First-principles data

According to rev-vdW-DF2, Al2Pt (331) (Fm-3m) (outer planes as cut: Al/Al/Pt/Al at depths of 0.0/0.7/1.0/1.4 Å) (remark: not checked against measurements; the surface reconstructs far from this termination) has a work function of 4.28 eV. According to r2SCAN, an O atom (bonded to 2 In and 1 Ga; 3.13 Å from the defect) at an O vacancy holding one H (charge +1; as H on metal; the missing O was bonded to 3 In and 1 Ga; nearest metals Ga at 1.9 Å, In at 2.2 Å, In at 2.5 Å, In at 2.8 Å and In at 3.2 Å) in amorphous In-Ga oxide (In:Ga = 1:1) (remark: not checked against measurements; a learned potential made the glass; without the cell's charged background, about 0.2 eV higher per unit of positive charge; with the core hole its sign may differ) has an initial-state O 1s binding-energy shift (relative to its element's mean in the defect-free film) of 0.69 eV and an initial-state O 1s binding-energy shift (relative to the same atom without the defect) of 0.14 eV. At the r2SCAN level, a substitutional Br dopant (Br_Si) in Si (remark: may be far off, from a poor partition) shows a Bader charge of the Br atom (defect charge +2) of -0.52 e, a Bader charge of the Br atom (defect charge +1) of -0.51 e and a Bader charge of the Br atom (defect charge 0) of -0.55 e. According to rev-vdW-DF2//r²SCAN+rVV10, the reaction O-H* + O-Hf(OMe)3* → (O)2Hf(OMe)2* + MeOH (later ligand exchange; following O-H* + Hf(OMe)4 → O-Hf(OMe)3* + MeOH; the grafted Hf is bonded to one O and two OH of the surface) on amorphous SiO2 surface with an OH density of 4.1 nm⁻² (1.45 nm² cell) (remark: r2SCAN+rVV10 missed its lab check on barriers; one patch of a glass that a learned potential made) has an activation barrier of 0.20 eV, a reverse barrier (from the adsorbed products) of 0.29 eV and an overall barrier (largest rise from any state to a later one, desorption included) of 0.62 eV. According to optB88-vdW//r²SCAN+rVV10, the reaction MoO2Cl2 → MoOCl2* + O* at a full inhibitor layer of butanethiol (bound by BuSH → C4H9* + S* + ½ H2; 2.7 per nm²) on clean (110) facet of W (1.48 nm² cell) (remark: not checked against measurements; from a constrained structure, not a true saddle; the inhibitors move aside, over an unknown barrier) has a transition-state energy (relative to the separated reactants) of -3.01 eV and a shift of the transition-state energy by the inhibitor (inhibited less uninhibited surface, each at its best site) of 1.27 eV. According to HSE06, monoclinic (P21/c) HfO2 with Sc on 12.5% of the cation sites and compensating vacancies on 3.12% of the O sites (stress-free, one quasi-random Hf28Sc4O62 cell) (remark: not checked against measurements) has a mean optical permittivity of 4.18. According to HSE06, Sn-site Ga in free-standing 1T-SnS2 single layer (remark: not checked against measurements) has a formation energy when neutral (from solid Ga and α-Sn) of 1.11 eV. According to LC-ωPBE-D3(BJ)/SMD//B3LYP-D4, Si–H bond oxidation in Si(OH)3-H by aqueous H2O2 (3 further explicit waters, etchant at 1 mol/L, multistep oxidation) (remark: this method missed its lab check; the change with temperature is unreliable) has a log10 of the Eyring rate per bond in s⁻¹ (80 °C, 1 mol/L of etchant) of -10.4. At the r²SCAN+rVV10//rev-vdW-DF2 level, the decomposition of surface-bound CH2CHCH2 to surface-bound CH2CHCH and hydrogen adatom on Co(0001) (remark: the same calculation in rev-vdW-DF2 missed its lab check) shows an activation barrier from the adsorbed reactant of 0.70 eV. At the r²SCAN+rVV10 level, a wurtzite-phase AlN(0001) film with top and bottom IrAl(110) electrodes shorted together (8 cation planes thick, CsCl-type IrAl strained to fit the film, abrupt single-domain model, at the interface that the polarization points away from) (remark: not checked against measurements; the electrode is strained by up to 5.8%) shows a distance from the film's outermost cations to the electrode's first plane of 2.60 Å, a buckling of the electrode's first plane of 0.48 Å, a Bader charge of the nearer half of the electrode of 4.77 e/nm², a mean Bader charge of the film's outermost N of -2.24 e and a greatest height of the film's N beyond its outermost cations of 0.67 Å. According to ωB97X-D3(BJ), the gas-phase oxidative addition Ru(C2H5)Cp(CO) + CH3CH2I → Ru(C2H5)2CpI(CO) has a C-I distance (broken bond, in the product) of 3.10 Å, a C-I Mayer bond order (broken bond, in the product) of 0.03, a Ru-C distance (new bond in the product) of 2.20 Å, a Ru-C Mayer bond order (new bond in the product) of 0.83, a Ru-I distance (new bond in the product) of 2.67 Å and a Ru-I Mayer bond order (new bond in the product) of 0.89. At the LAK on r²SCAN geometries level, an In atom (neighbours O at 2.03, 2.12, 2.18 and 2.24 Å; H at 1.86 Å; nearest metal Zn at 2.83 Å; 1.86 Å from the defect) at an O vacancy holding one H (charge +1; as H on metal; the missing O was bonded to 4 In; nearest metals In at 1.9 Å, In at 2.2 Å, In at 2.5 Å, Zn at 2.9 Å and In at 2.9 Å) in amorphous InZnO_x (In/Zn = 1/2) (remark: such values missed their lab check, which had only other elements; a learned potential made the glass) shows a quadrupole coupling C_Q of ¹¹⁵In of -208 MHz and a field-gradient asymmetry η of 0.62. At the transition-state theory on HSE06-D3(BJ)//r²SCAN+rVV10 level, the reaction O-H* + Hf(OtBu)4 → O-Hf(OtBu)3* + tBuOH (Hf(OtBu)4 = tetrakis(tert-butoxo)hafnium) at a full inhibitor layer of (dimethylamino)trimethylsilane (bound by SiMe3(NMe2) + H* → SiC3H9* + C2H7N; 2.5 per nm²) on amorphous HfO2 surface with an OH density of 6.7 nm⁻² (1.19 nm² cell, gas at 10 Pa) (remark: not checked against measurements; a surface atom is drawn up, over an unknown barrier; from a constrained structure, not a true saddle; one patch of a glass that a learned potential made; the top may be a constrained point on the way into the layer; with estimated vibrations) shows a log10 of the reverse rate constant in s⁻¹ (250 °C) of 10.2 and a log10 of the reaction probability per collision (250 °C) of -16.4. At the harmonic transition-state theory on optB88-vdW//rev-vdW-DF2 level, SiH2I* ⟶ SiHI* + H* at the Si-terminated (011) facet of RhSi (MnP structure type, lattice constants b < a < c) (remark: the same calculation in rev-vdW-DF2 missed its lab check on barriers) shows a log10 of the forward rate constant in s⁻¹ (200 °C) of 9.4, a log10 of the forward rate constant in s⁻¹ (300 °C) of 10.1, a log10 of the forward rate constant in s⁻¹ (400 °C) of 10.6 and a log10 of the backward rate constant in s⁻¹ (300 °C, per site at unit coverages) of 9.0. At the HSE06 on r²SCAN+rVV10 geometries level, the 180° wall between polar domains on the (11-20) plane of wurtzite ZnO (the armchair inversion boundary, at +3% biaxial strain across the polar axis) (remark: not checked against measurements; small changes of the gap are unreliable) shows a theoretical band gap (of a single domain, on the supercell's k-mesh) of 2.51 eV, a theoretical band gap (with the walls, on the supercell's k-mesh) of 2.51 eV, a valence band edge relative to a single domain's of 0.01 eV and a conduction band edge relative to a single domain's of 0.02 eV. According to r2SCAN, a Ga atom (bonded to 4 O; 3.14 Å from the defect) at interstitial H (charge -1; as H on metal; nearest metals Ga at 1.6 Å, Ga at 1.7 Å, Ga at 2.9 Å, Ga at 3.1 Å and Ga at 3.2 Å) in a-InGaZnO (In:Ga:Zn = 1:4:1) (remark: such values missed their lab check; a learned potential made the glass; usually not the lowest form at this charge; the sign means little, as η is near 1) has a quadrupole coupling C_Q of ⁷¹Ga of -14.3 MHz and a field-gradient asymmetry η of 0.97. According to PBEsol, wurtzite GaN ((0001) film at +1% biaxial strain) (remark: not checked against measurements) has an electromechanical coupling kt² of 2.0 %. At the DD-r²SCAN + one-dimensional multiphonon theory with HSE06 coupling level, the N interstitial (N_i) in beta-Ga2O3 (net spin 1 μB at charge +2 and 2 μB at charge +1, in a metastable form at charge +2) (remark: other routes probably dominate; depends on where the coupling is taken; such values missed their lab check badly, and real capture can be far faster) shows a direct multiphonon capture cross-section at 300 K (electron capture at charge +2) of 2.3e-21 cm². At the HSE06 on r²SCAN geometries level, an O atom (bonded to 3 Zn; 3.74 Å from the defect) at an O vacancy (charge +2; the missing O was bonded to 1 In and 3 Zn; nearest metals Zn at 1.9 Å, In at 2.6 Å, Zn at 2.7 Å, Zn at 2.7 Å and Zn at 3.1 Å) in amorphous InZnO_x (In/Zn = 1/3) (remark: such values missed their lab check; a learned potential made the glass) shows a quadrupole coupling C_Q of ¹⁷O of 4.02 MHz. At the CCSD(T)//ωB97X-D3(BJ) level, F⁻ production by DEA to gas-phase MoSF3 with MoSF2 as the neutral fragment (remark: not checked against measurements; some of this molecule's thresholds have a large triples correction) shows a thermochemical threshold energy at 0 K of 1.24 eV. According to optB88-vdW//rev-vdW-DF2, the surface reaction cyclo[CCHCHCHCHCH](ads) → cyclo[CCCHCHCHCH](ads) + H(ads) on Mo(321) (remark: not checked against measurements) has a reaction energy (each species adsorbed separately) of -0.59 eV. According to DD-PBE0 on HSE06 geometries, Zn on Si's site in Si2N2O (Cmc21) (charge 0, spin 1, about C1 symmetry, nucleus: O with 2 Si at 1.61 to 1.64 Å, 2.66 Å from the atom with the most spin) has an isotropic ¹⁷O hyperfine coupling a of -5.61 MHz, an axial ¹⁷O hyperfine coupling b (A∥ = a + 2b) of -1.78 MHz, a quadrupole coupling eQVzz/h of ¹⁷O of -5.28 MHz and a net spin on the atom (in its Voronoi cell) of 0.018 electrons. According to LAK + Boltzmann transport with a constant mean free path, orthorhombic Te2W (r2SCAN structure, axes a < b < c) (remark: not checked against measurements; without dispersion, so weakly bound layers or chains may lie too far apart; its Fermi surface is small, so slight doping could change this greatly) has a transverse orbital magnetoresistance Δρ/ρ (averaged over three axes, with field times mean free path at 100 T nm) of 4.0 %, a transverse orbital magnetoresistance Δρ/ρ (averaged over three axes, with field times mean free path at 1000 T nm) of 170 %, a longitudinal orbital magnetoresistance Δρ/ρ (averaged over three axes, with field times mean free path at 100 T nm) of 1.3 % and a longitudinal orbital magnetoresistance Δρ/ρ (averaged over three axes, with field times mean free path at 1000 T nm) of 13 %. At the r²SCAN+rVV10 level, HBr adsorbed on the clean Ti(0001) surface (coverage 0.84 per nm², intact) (remark: the slab's magnetism is unchecked; the slab's magnetism is probably much exaggerated; at best metastable, as a reacted form is lower in r2SCAN+rVV10) shows a deformation energy of the surface of 0.05 eV, a deformation energy of the adsorbate of 0.01 eV, an interaction energy of the deformed adsorbate and surface of -0.41 eV, a nonlocal dispersion term of the adsorption energy of -0.15 eV, a zero-point energy change on adsorption of 0.01 eV and a highest harmonic wavenumber of the adsorbate of 2368 cm-1.